Computed values

When the reaction [C5H7O2]* + HfCp2Cl2 → Cl* + [C5H7O2]Hf(C5H5)2Cl* (HfCp2Cl2 = dichlorobis(cyclopentadienyl)hafnium) at a full inhibitor layer of acetylacetone (enol) (bound by Hacac → C5H7O2* + ½ H2; 2.7 per nm²) on bare Cu(111) slab (lateral cell area: 1.48 nm²) is calculated with r2SCAN+rVV10 (remark: not checked against measurements; a product has no bond to the surface, and might desorb), the adsorbed-product state energy with respect to the isolated reactants is -1.41 eV.

We ran r2SCAN+rVV10//rev-vdW-DF2 on CH$_{3}$CH$_{2}$CH$_{2}$(ads) → CH$_{3}$CHCH$_{2}$(ads) + H(ads) on the Ir(211) surface (remark: not checked against measurements) and found that its reaction energy relative to isolated adsorbed species, without coadsorbate interactions is -0.80 eV.

We ran r2SCAN+rVV10 on the reaction O-H* + Ru(PhEt)(Et-chd) → O-Ru(PhEt)(Et-chd·H)* (Ru(PhEt)(Et-chd) = (1-ethyl-1,4-cyclohexadiene)(ethylbenzene)ruthenium) at a full inhibitor layer of acetic acid (bound by AcOH + OH* → C2H3O2* + H2O; 3.4 per nm²) on amorphous SiO$_{2}$ with 4.1 OH per 100 Å² of surface (lateral cell area: 1.45 nm²) (remark: not checked against measurements; a spectator ligand has slipped on or left its metal; one patch of a glass that a learned potential made; the slab has a lower form) and found that its adsorbed-product state energy with respect to the isolated reactants is 1.04 eV.

When the reaction CF3C2H4SH → C3H4F3S* + H* (by C-H scission, with the H going to the surface's N) on bare TiN(100) surface (lateral cell area: 1.16 nm²) is calculated with RPBE//r2SCAN+rVV10 (remark: not checked against measurements), the reaction energy from the separated reactants to the adsorbed products, with the surface annealed is 1.26 eV.

We ran RPBE//rev-vdW-DF2 on the reaction CH$_{2}$C(CH$_{2}$)NC(CH$_{2}$)N* → CH$_{2}$C(CH$_{2}$)N* + CH$_{2}$CN* on Ni-terminated δ-Ni$_{2}$Si(100) (axes b < a < c) (remark: not checked against measurements) and found that its reaction energy relative to isolated adsorbed species, without coadsorbate interactions is -0.77 eV.

We ran rev-vdW-DF2 on the reaction C2H2* + O* → CHC* + OH* on Pt(111) (remark: not checked against measurements) and found that its reaction energy relative to isolated adsorbed species, without coadsorbate interactions is 0.69 eV.

When the etch step SF4(g) → F (on 1 Ti) + SF3 (on 1 O and 1 Ti) (SF4 breaking its S-F bond) on adsorbate-free, TiO$_{2}$-terminated (001) slab of tetragonal SrTiO$_{3}$ (lateral cell area of 1.21 nm²) is calculated with r2SCAN+rVV10 (remark: not checked against measurements), the energy of the product relative to the separated reactants is -1.95 eV.

We ran optB88-vdW//rev-vdW-DF2 on COOH(a) → CO(a) + OH(a) on the molybdenum (321) surface (remark: not checked against measurements) and found that its reaction energy relative to isolated adsorbed species, without coadsorbate interactions is -1.66 eV.

We ran PBE0-D3(BJ) on r2SCAN+rVV10 geometries on the reaction Si-O + HF → Si-F + H-O of one molecule with one Si-O bond in organosilicate glass (SiCOH) with one methyl group to three Si (modelled as Si30C10O55H30) (at one 1.63 Å bond picked for a low product, with the attacked Si bonded to 3 O and 1 C, and the leaving O to 2 Si at an angle of 151° to the bond) (remark: the same calculation in r2SCAN+rVV10 missed its lab check on reaction energies; the glass is a bond-switching model) and found that its reaction energy ΔE referenced to the isolated molecule and the bare glass, negative if favorable is -0.91 eV.

When CCN* → CN* + C* on Ru(10-15) is calculated with RPBE//rev-vdW-DF2 (remark: not checked against measurements), the reaction energy relative to isolated adsorbed species, without coadsorbate interactions is -0.66 eV.

When the reaction CH3NH2* → CH2NH2* + H* on Si-terminated ZrSi2(021) (axes c < a < b) is calculated with optB88-vdW//rev-vdW-DF2 (remark: not checked against measurements), the reaction energy relative to isolated adsorbed species, without coadsorbate interactions is -0.62 eV.

When the reaction Si-H + H2S → Si-SH + H2 of one molecule with one Si-H bond in hydrogenated amorphous silicon carbon nitride (SiCN:H) with 39 at.% H (model composition Si$_{36}$N$_{22}$C$_{28}$H$_{54}$) (at one 1.5 Å bond picked for a low product, with the attacked Si bonded to 1 H, 1 N and 2 C, and the leaving H to 1 Si) is calculated with r2SCAN on r2SCAN+rVV10 geometries (remark: the same calculation in r2SCAN+rVV10 missed its lab check on reaction energies; the glass is a bond-switching model), the overall reaction energy from the separated molecule and glass to the reacted glass and gaseous by-product (negative if exothermic) is -0.59 eV.